Compound; Symmetry; Case; Method; Result
zirconium triselenide; -; sheet; DFT (LDA); calculated band gap 0.0 eV
Al2SeSCl2; Pm; +1.2% uniaxial strain along [010]; G0W0+BSE; median energy of the optical transitions 8.696 eV